| crystal | symmetry | case | theory | remark | Mg 2p ΔBE (initial state, defective minus perfect crystal, 9-atom average at 3.0 Å from the defect center) [eV] | Mg 2p ΔBE (initial state, defective minus perfect crystal, 2-atom average at 4.3 Å from the defect center) [eV] |
|---|---|---|---|---|---|---|
| magnesia (MgO) | Fm-3m, cubic | point defect Ga_{Mg}, in the q = -1 charge state | DFT-r2SCAN | such values missed their lab check, which had only other elements; the frozen core may make Mg's shifts 10 to 20% too large | -0.28 | -0.63 |